Simulation summary

With r2SCAN shifted to the HSE06 gap, we obtain for CaSnIrO<sub>6</sub> (P-31c) a calculated energy difference ΔE (absorption onset minus band gap) of 0.12 eV, an E<sub>onset</sub> (direct absorption, α = 10/μm) of 2.21 eV, an optical absorption coefficient for vertical transitions at a wavelength of 589 nm of 7.0 per μm and a photovoltaic efficiency limit of a 0.5 μm film from direct optical transitions of 23.3 %.
With r2SCAN shifted to the HSE06 gap, we obtain for TmPaN<sub>2</sub>Se (I4mm) (remark: 4f levels left out) a calculated energy difference ΔE (absorption onset minus band gap) of 0.13 eV, an E<sub>onset</sub> (direct absorption, α = 10/μm) of 2.94 eV, an optical absorption coefficient for vertical transitions at a wavelength of 589 nm of 0.00 per μm and a photovoltaic efficiency limit of a 0.5 μm film from direct optical transitions of 8.6 %.
With r2SCAN+U shifted to the HSE06 gap, we obtain for Ni<sub>2</sub>MnSbO<sub>6</sub> (P1) a calculated energy difference ΔE (absorption onset minus band gap) of 0.11 eV, an E<sub>onset</sub> (direct absorption, α = 10/μm) of 3.18 eV, an optical absorption coefficient for vertical transitions at a wavelength of 589 nm of 0.00 per μm and a photovoltaic efficiency limit of a 0.5 μm film from direct optical transitions of 10.5 %.
With r2SCAN+rVV10 shifted to the HSE06 gap, we obtain for Rb<sub>4</sub>K<sub>2</sub>BiAs (P-6m2) a calculated energy difference ΔE (absorption onset minus band gap) of 0.25 eV, an E<sub>onset</sub> (direct absorption, α = 10/μm) of 1.76 eV, an optical absorption coefficient for vertical transitions at a wavelength of 589 nm of 29 per μm and a photovoltaic efficiency limit of a 0.5 μm film from direct optical transitions of 10.2 %.